{"formula": "LaRh₂NiGa₄", "sg": "R3̄m, #166", "case": "neutral La-site vacancy (V_La), periodic cell with 32 atoms", "xc": "r²SCAN", "avg. 1NN radial relaxation around the defect (+ outward, − inward) [Å]": -0.050, "maximum host-atom displacement Δr_max [Å]": 0.190}
{"formula": "LaRh2Si2", "sg": "Fmmm", "xc": "GGA-PBEsol", "density of electronic states g(E) within roughly 0.4 eV on either side of the Fermi level [states/eV per atom]": 0.525}
{"formula": "Ta2NbWCo8", "sg": "P3m1", "case": "neutral Nb-on-Ta antisite (next to 12 Co, 3 Ta and 1 W), 36-atom cell", "xc": "r²SCAN", "avg. 1NN radial relaxation around the defect (+ outward, − inward) [Å]": 0.003, "maximum host-atom displacement Δr_max [Å]": 0.012}
{"formula": "NbMoSe₃Te", "sg": "Imm2, #44", "xc": "rev-vdW-DF2", "heat of formation [eV/atom]": -0.67}
{"formula": "KRhF₆", "sg": "R3̄m, #166", "case": "(112̄0) surface, film thickness 7.5 Å", "xc": "SevenNet-l3i5 (machine-learned potential)", "γ_surf [J/m^2]": 0.08}
{"formula": "YSc₂N₃", "sg": "Cmcm, #63", "xc": "HSE", "calculated Eg [eV]": 1.53}
{"formula": "Ba₃Mg₂", "sg": "P4/mmm, #123", "case": "(110) surface, film thickness 9.1 Å", "xc": "MS-PBEl", "density of electronic states g(E) within roughly 0.2 eV on either side of the Fermi level [states/eV per atom]": 1.282}
{"formula": "Mn₂FePdNi₂", "sg": "P4mm, #99", "case": "(110) surface, film thickness 5.8 Å", "xc": "r2SCAN+rVV10", "workfunction [eV]": 4.55}
{"formula": "Ba₃InSb₂O₉", "sg": "P3̄m1, #164", "case": "neutral Sb-site vacancy (V_Sb), periodic cell with 45 atoms", "xc": "HSE", "density of electronic states g(E) within roughly 0.4 eV on either side of the Fermi level [states/eV per atom]": 0.353}
{"formula": "Cu₂HfAs₂", "sg": "P3̄m1, #164", "case": "neutral interstitial Li atom (Liᵢ), periodic cell with 30 atoms", "xc": "r²SCAN", "maximum host-atom displacement Δr_max [Å]": 0.101}
{"formula": "CaAuAlGe", "sg": "R3m, #160", "xc": "r²SCAN", "average volume per atom [Å^3/atom]": 21.5}
{"formula": "ordered AgInS₀.₅Se₁.₅", "sg": "C2, #5", "xc": "HSE", "average bond length from Se to its 4 closest atoms [Å]": 2.641}